Calculated properties

When MgIr2Be2 [I4/mmm] is calculated with r2SCAN, the net magnetic moment μ is 0.0 μB/atom. When intermetallic MnOs [Pm-3m, no. 221] is calculated with r2SCAN, the net magnetic moment μ is 1.5 μB/atom. When Cs2NiSbAs [P2_1/m, no. 11] is calculated with r2SCAN, the net magnetic moment μ is 0.0 μB/atom. We ran r2SCAN on TiO(OH) [R3m] and found that its net magnetic moment μ is 0.2 μB/atom.